Computed values

compound & symmetry & system & method & remark & result \\
\hline
FeNbF6 & Fm-3m & +1% biaxial strain in the (001) plane & PET-OMat-S (machine-learned potential) & - & strain energy 1.723 meV/atom; direction-averaged in-plane stress σip (positive for tension) 1.550 GPa \\
Zn2Hg3Te5 & I-4m2 & - & HSE & - & calculated direct band gap 0.678 eV \\
AlPS2Se2 & P1, #1 & - & HSE & - & calculated direct band gap 3.153 eV \\
GaZr2Mg & P4/mmm, #123 & - & GGA-PBEsol & without LO-TO splitting & highest-frequency Γ mode without LO–TO splitting 311 1/cm \\
Pt5Ir & C2/m, #12 & - & GGA-PBEsol & - & ΔHf 0.04 eV/atom \\
GaZnAgTi & P4mm, #99 & - & LAK & - & N(E) within ~0.2 eV of EF 0.425 states/eV per atom; average vF 4.848 10⁵ m/s \\
WSrBa2O6 & Fm-3m, #225 & - & HSE & without LO-TO splitting & highest-frequency Γ mode without LO–TO splitting 865 1/cm \\
ZnAu2GeTe4 & I-4, #82 & - & PET-OMAD-S (machine-learned potential) & - & volume per atom 29.5 Å3/atom \\
B2NP & Pmn21, #31 & sheared by +5.4% between the [100] and [010] axes & DFT-LDA & - & strain energy 16.43 meV/atom; σ_shear 11.42 GPa \\
Zn3BeS2Se2 & Cmm2, #35 & ε_biax = +1% in the (001) plane, all other strains zero & GGA-PBEsol & - & strain energy 1.959 meV/atom; direction-averaged in-plane stress σip (positive for tension) 1.591 GPa \\
CsVOBrCl3 & P1 & - & r2SCAN+D3(BJ)-ATM & doubtful & electron band mass 3.04 mₑ \\
Y2Cs2S3Te & P3m1, #156 & - & MACE-MPA-0 (machine-learned potential) & - & lowest q = 0 optical phonon frequency ν_opt (minus sign if imaginary) 36.95 1/cm \\